## a-InZnO (In:Zn = 1:1), H atom (neighbours Zn at 1.65 Å (which has 3 O), In at 1.82 Å (4 O); nearest O at 2.72 and 2.91 Å) at an O vacancy holding one H (charge +1; as H on metal; the missing O was bonded to 1 In and 2 Zn; nearest metals Zn at 1.8 Å, In at 2.1 Å, Zn at 2.4 Å, Zn at 3.4 Å and Zn at 3.5 Å)
HSE06 on r²SCAN geometries results
remark: such values missed their lab check, which had only other elements; a learned potential made the glass; the structure isn't a minimum in HSE06
²H quadrupole coupling constant C_Q: 0.063 MHz
quadrupolar asymmetry: 0.54

## a-InZnO (In:Zn = 1:3), H atom (neighbours Zn at 1.59 Å (which has 2 O), Zn at 1.89 Å (4 O); nearest O at 2.38 and 2.69 Å) at an O vacancy holding two H (charge 0; as two H on metals; the missing O was bonded to 4 Zn; nearest metals Zn at 1.7 Å, Zn at 2.0 Å, Zn at 2.5 Å, Zn at 3.1 Å and Zn at 3.4 Å)
LAK on r²SCAN geometries results
remark: such values missed their lab check, which had only other elements; a learned potential made the glass; includes a lasting rearrangement of the glass
²H quadrupole coupling constant C_Q: 0.070 MHz
quadrupolar asymmetry: 0.20

## amorphous InGaZnO_x (In/Ga/Zn molar ratio 4/1/1), H atom (neighbours In at 1.80 Å (which has 5 O), In at 2.18 Å (4 O); nearest O at 2.54 and 2.55 Å) at an O vacancy with one H 4.0 Å away (charge -1; as H on metal; the missing O was bonded to 4 In; the metals nearest to the vacant site are In at 1.7 Å, In at 1.9 Å, In at 2.0 Å, Zn at 3.7 Å and Ga at 3.8 Å)
HSE06 on r²SCAN geometries results
remark: such values missed their lab check, which had only other elements; a learned potential made the glass; metals trap two of the electrons, and in HSE06 such forms are almost never as stable as charge +1
²H quadrupole coupling constant C_Q: 0.060 MHz
quadrupolar asymmetry: 0.20

## amorphous In-Ga oxide (In:Ga = 1:5), H atom (neighbours Ga at 1.53 Å (which has 3 O), Ga at 1.93 Å (3 O); nearest O at 2.62 and 2.74 Å; H at 1.89 Å) at an O vacancy holding two H (charge 0; as two H on metals; the missing O was bonded to 1 In and 2 Ga; nearest metals Ga at 1.6 Å, Ga at 2.1 Å, In at 2.4 Å, Ga at 3.2 Å and Ga at 3.6 Å)
r2SCAN results
remark: such values missed their lab check, which had only other elements; a learned potential made the glass
²H quadrupole coupling constant C_Q: 0.101 MHz
quadrupolar asymmetry: 0.06

## a-InZnO (In:Zn = 1:5), H atom (of a hydroxyl; nearest O at 0.999 and 1.71 Å; its O has Zn at 2.01 Å (which has 4 O), Zn at 2.06 Å (4 O), In at 2.17 Å (5 O)) at an O vacancy holding two H (charge +2; as one H on metal and a hydroxyl; the missing O was bonded to 4 Zn; nearest metals Zn at 1.9 Å, Zn at 2.0 Å, Zn at 2.2 Å, Zn at 2.4 Å and Zn at 2.7 Å)
r2SCAN results
remark: such values missed their lab check, which had only other elements; a learned potential made the glass
²H quadrupole coupling constant C_Q: 0.196 MHz
quadrupolar asymmetry: 0.04

## a-GaZnO (Ga:Zn = 2:1), H atom (neighbours Ga at 1.57 Å (which has 4 O); nearest O at 2.52 and 2.59 Å) at interstitial H (charge -1; as H on metal; nearest metals Ga at 1.6 Å, Ga at 2.5 Å, Ga at 2.9 Å, Ga at 3.0 Å and Ga at 3.2 Å)
HSE06 on r²SCAN geometries results
remark: such values missed their lab check, which had only other elements; a learned potential made the glass; usually not the lowest form at this charge
²H quadrupole coupling constant C_Q: 0.069 MHz
quadrupolar asymmetry: 0.15

## amorphous InGaZnO_x (In/Ga/Zn molar ratio 1/3/2), H atom (of a hydroxyl; nearest O at 0.970 and 2.24 Å; its O has Zn at 2.00 Å (which has 4 O), Ga at 2.14 Å (5 O), In at 2.46 Å (6 O)) at interstitial H (charge -1; as a hydroxyl; nearest metals Zn at 2.7 Å, Ga at 2.7 Å, Ga at 2.9 Å, In at 2.9 Å and Ga at 3.2 Å)
r2SCAN results
remark: such values missed their lab check, which had only other elements; a learned potential made the glass; metals trap two of the electrons, and in HSE06 such forms are almost never as stable as charge +1
²H quadrupole coupling constant C_Q: 0.286 MHz
quadrupolar asymmetry: 0.01

## a-InGaO (In:Ga = 1:1), H atom (of a hydroxyl; nearest O at 0.971 and 2.14 Å; its O has Ga at 2.03 Å (which has 5 O), Ga at 2.10 Å (5 O), In at 2.31 Å (6 O)) at interstitial H (charge +1; as a hydroxyl; nearest metals Ga at 2.5 Å, In at 2.6 Å, Ga at 2.6 Å, Ga at 2.7 Å and In at 2.8 Å)
r2SCAN results
remark: such values missed their lab check, which had only other elements; a learned potential made the glass; includes a lasting rearrangement of the glass
²H quadrupole coupling constant C_Q: 0.274 MHz
quadrupolar asymmetry: 0.04

## amorphous In-Ga-Zn oxide (In:Ga:Zn = 2:1:3), H atom (of a hydroxyl; nearest O at 0.977 and 1.97 Å; its O has Zn at 2.01 Å (which has 4 O), In at 2.24 Å (4 O)) at interstitial H (charge -1; as a hydroxyl; nearest metals Zn at 2.5 Å, In at 2.7 Å, Zn at 2.7 Å, Zn at 2.8 Å and In at 3.1 Å)
HSE06 on r²SCAN geometries results
remark: such values missed their lab check, which had only other elements; a learned potential made the glass; metals trap two of the electrons, and in HSE06 such forms are almost never as stable as charge +1; includes a lasting rearrangement of the glass
²H quadrupole coupling constant C_Q: 0.262 MHz
quadrupolar asymmetry: 0.02

## amorphous InGaZnO_x (In/Ga/Zn molar ratio 1/1/2), H atom (neighbours Zn at 1.70 Å (which has 3 O), Zn at 1.75 Å (4 O); nearest O at 2.58 and 2.83 Å) at an O vacancy with one H 4.8 Å away (charge -1; as H on metal; the missing O was bonded to 1 In and 2 Zn; the metals nearest to the vacant site are In at 1.4 Å, Zn at 2.0 Å, Zn at 2.5 Å, Zn at 3.1 Å and Zn at 3.3 Å)
r2SCAN results
remark: such values missed their lab check, which had only other elements; a learned potential made the glass; metals trap two of the electrons, and in HSE06 such forms are almost never as stable as charge +1
²H quadrupole coupling constant C_Q: -0.036 MHz
quadrupolar asymmetry: 0.70

## amorphous InGaZnO_x (In/Ga/Zn molar ratio 2/3/1), H atom (neighbours Zn at 1.65 Å (which has 3 O), Zn at 1.68 Å (3 O); nearest O at 2.54 and 2.79 Å) at an O vacancy holding one H (charge +1; as H on metal; the missing O was bonded to 1 In, 1 Ga and 2 Zn; nearest metals Zn at 1.9 Å, Zn at 2.0 Å, Ga at 2.1 Å, In at 2.4 Å and In at 3.3 Å)
r2SCAN results
remark: such values missed their lab check, which had only other elements; a learned potential made the glass; the sign means little, as η is near 1
²H quadrupole coupling constant C_Q: -0.042 MHz
quadrupolar asymmetry: 0.94

## a-GaZnO (Ga:Zn = 1:5), H atom (neighbours Zn at 1.77 Å (which has 2 O), Zn at 1.80 Å (3 O); nearest O at 2.60 and 2.70 Å) at an O vacancy with one H 2.3 Å away (charge -1; as H on metal; the missing O was bonded to 1 Ga and 3 Zn; the metals nearest to the vacant site are Zn at 1.3 Å, Ga at 1.5 Å, Zn at 2.0 Å, Zn at 2.4 Å and Zn at 3.5 Å)
LAK on r²SCAN geometries results
remark: such values missed their lab check, which had only other elements; a learned potential made the glass; metals trap two of the electrons, and in HSE06 such forms are almost never as stable as charge +1
²H quadrupole coupling constant C_Q: -0.030 MHz
quadrupolar asymmetry: 0.64

## amorphous InGaZnO_x (In/Ga/Zn molar ratio 3/2/1), H atom (of a hydroxyl; nearest O at 0.993 and 1.73 Å; its O has Zn at 2.04 Å (which has 5 O), Zn at 2.15 Å (3 O), In at 2.51 Å (6 O)) at interstitial H (charge -1; as a hydroxyl; nearest metals Zn at 2.2 Å, Zn at 2.4 Å, Zn at 2.5 Å, In at 3.0 Å and In at 3.1 Å)
HSE06 on r²SCAN geometries results
remark: such values missed their lab check, which had only other elements; a learned potential made the glass; the structure isn't a minimum in HSE06; it may ionize in a larger cell; metals trap two of the electrons, and in HSE06 such forms are almost never as stable as charge +1
²H quadrupole coupling constant C_Q: 0.217 MHz
quadrupolar asymmetry: 0.08

## amorphous InGaZnO_x (In/Ga/Zn molar ratio 3/1/2), H atom (of a hydroxyl; nearest O at 1.041 and 1.46 Å; its O has Ga at 1.92 Å (which has 4 O), In at 2.24 Å (5 O), In at 2.27 Å (6 O)) at interstitial H (charge -1; as a hydroxyl; nearest metals Ga at 2.3 Å, Zn at 2.5 Å, In at 2.6 Å, In at 2.8 Å and Zn at 2.8 Å)
HSE06 on r²SCAN geometries results
remark: such values missed their lab check, which had only other elements; a learned potential made the glass; it may ionize in a larger cell; metals trap two of the electrons, and in HSE06 such forms are almost never as stable as charge +1
²H quadrupole coupling constant C_Q: 0.116 MHz
quadrupolar asymmetry: 0.09

## a-GaZnO (Ga:Zn = 5:1), H atom (of a hydroxyl; nearest O at 1.007 and 1.55 Å; its O has Ga at 1.86 Å (which has 4 O), Ga at 2.04 Å (5 O)) at interstitial H (charge +1; as a hydroxyl; nearest metals Ga at 2.3 Å, Ga at 2.5 Å, Zn at 2.6 Å, Ga at 2.6 Å and Zn at 3.1 Å)
r2SCAN results
remark: such values missed their lab check, which had only other elements; a learned potential made the glass
²H quadrupole coupling constant C_Q: 0.171 MHz
quadrupolar asymmetry: 0.10

## amorphous InGaZnO4, H atom (neighbours Ga at 1.63 Å (which has 4 O), In at 2.24 Å (5 O); nearest O at 2.49 and 2.52 Å) at an O vacancy with one H 4.1 Å away (charge -1; as H on metal; the missing O was bonded to 2 Ga and 1 Zn; the metals nearest to the vacant site are In at 2.0 Å, In at 2.1 Å, In at 2.4 Å, Ga at 2.8 Å and Ga at 3.5 Å)
r2SCAN results
remark: such values missed their lab check, which had only other elements; a learned potential made the glass; it may ionize in a larger cell; metals trap two of the electrons, and in HSE06 such forms are almost never as stable as charge +1
²H quadrupole coupling constant C_Q: 0.048 MHz
quadrupolar asymmetry: 0.27